First-principles data

[DFT-PBEsol] InN, (11-20) slab, 7.1 Å film: EA = 4.88 eV; vs measured: InN (P63mc): electron affinity 5.8 eV
[DFT (LDA)] Li4Cl3Br (#12), (010) slab, 9.1 Å film: EA = 2.01 eV
[PBE+D3(BJ)] ZrSe3 (P21/m), sheet, 1 layer: EA = 4.94 eV
[DFT-PBEsol] α-quartz SiO2, (10-10) slab, 11.4 Å film (remark: doubtful: the cell's symmetry or starting geometry may have kept it from a lower structure): EA = 4.84 eV; vs measured: SiO2 (amorphous): electron affinity 0.9 eV (300 K, approximate)
[r2SCAN+rVV10] NbBiS2Se2 (#6), sheet, 2 layers (remark: doubtful): EA = 5.38 eV
[DFT-PBE] R8 Ge (R-3), (11-20) surface, 7.5 Å film, hydrogen-capped: EA = 3.68 eV
[HSEsol] 1T-SnSe2 (#164), sheet, 2 layers: EA = 5.29 eV; vs measured: SnSe2 (P-3m1): electron affinity 5.18 eV (n-type)
[DFT (LDA)] Sn2MgO3 (#11), (010) slab, 6.0 Å film: EA = 3.44 eV
[hybrid DFT (HSE06)] ceria (CeO2) (#225), (111) slab, 9.3 Å film: EA = 3.67 eV; vs measured: CeO2 (Fm-3m): electron affinity 4 eV (from conduction band minimum versus vacuum)
[DFT-PBE] VTaO5 (#31), (100) slab, 9.4 Å film: EA = 4.93 eV
[DFT (LDA)] Mg6S3Te2Se (P31m), (10-10) surface, 12.8 Å film: EA = 3.93 eV
[DFT (r2SCAN)] tetragonal SiS2, (110) slab, 9.7 Å film: EA = 4.21 eV